Within DFT (r2SCAN), Ca3ZnAl3Ge2 (P-62m) is found to have a formation energy from the elements of -0.51 eV per atom.

PtZn7 (No. 225) was studied in PET-OMAD-S (machine-learned potential), where its formation energy from the elements equals -0.20 eV per atom.

A 2D slab of TaSiTe (No. 129) (number of layers: 1) was studied in PET-OMat-S (machine-learned potential) (remark: doubtful: it includes the strain energy of another functional's geometry), where its formation energy from the elements equals -0.37 eV per atom.

Within DFT-PBEsol, MgNi2In4 (No. 166) is found to have a formation energy from the elements of -0.11 eV per atom.

Within rev-vdW-DF2, Sb4AsTe7 (No. 164) (remark: doubtful: it includes the strain energy of another functional's geometry) is found to have a formation energy from the elements of -0.07 eV per atom.

BaCdCu4O6 (No. 12) was studied in SCAN (remark: doubtful: it includes the strain energy of another functional's geometry), where its formation energy from the elements equals -1.14 eV per atom.

Within WC, ordered Hg0.5Mg0.5Te (No. 160) (remark: doubtful: it includes the strain energy of another functional's geometry) is found to have a formation energy from the elements of -0.48 eV per atom.

HfPtS4 (No. 12) was studied in HSE06+D3(BJ) (remark: doubtful: it includes the strain energy of another functional's geometry), where its formation energy from the elements equals -1.15 eV per atom.

PdNi3B2 (No. 42) was studied in hybrid DFT (HSE06) (remark: doubtful: it includes the strain energy of another functional's geometry), where its formation energy from the elements equals -0.14 eV per atom.

Within DFT (r2SCAN), In4Cu4Bi3Sb (No. 215) is found to have a formation energy from the elements of 0.07 eV per atom.

Within PET-MAD-S 1.6 (machine-learned potential), Ir6Zn5Ge (Cmmm) is found to have a formation energy from the elements of -0.23 eV per atom.

InGa5PAs5 (No. 8) was studied in DFT-PBEsol, where its formation energy from the elements equals -0.29 eV per atom.